First-principles data

[DFT (r2SCAN)] (110)-oriented Ti4Re3Pd surface (No. 123): surface energy σ = 2.79 J/m²
[DFT (r2SCAN)] Li2Ti4O9 (No. 165): crystal density = 3.76 g/cm^3, decomposition energy (negative if stable) = 31 meV atom⁻¹, crystal binding energy relative to isolated atoms = 6.28 eV atom⁻¹